First-principles data

ωB97X-D3(BJ) predicts that gaseous PtS2⁺ (quartet, rearranged, cation of: platinum disulfide) (remark: a ground state's spin is unsure) has a closest Pt-S distance of 2.254 Å and a S–Pt–S angle of 54 °.